First-principles data

- threefold-coordinated N in 6 nm HfO2 on 1.5 nm SiO2: GGA-PBEsol SiO2-equivalent thickness 2.86 nm